Computed values

Task: estimate the RPBE at r2SCAN's lattice result for a complex of a B-on-Si substitution and an O vacancy in low quartz (silica) (charge +1, C1 symmetry, local vibrational mode: the 2nd highest of 4) (remark: its lab check passed, but had no case like this).
Answer: harmonic wavenumber 1289 cm-1

Q: What does RPBE at r2SCAN's lattice give for a complex of a substitutional As dopant and C at an interstitial site in Si (silicon) (charge -1, Cs symmetry, local vibrational mode: the 2nd highest of 2, mainly a stretch of As-C)?
A: The harmonic wavenumber (64-site cell, one k-point) is 714 cm-1.

Task: estimate the RPBE at r2SCAN's lattice result for C on Si's site next to a vacancy of N in β-Si3N4 (P63/m) (charge +1, Cs symmetry, local vibrational mode: the 2nd highest of 2).
Answer: harmonic wavenumber 1216 cm-1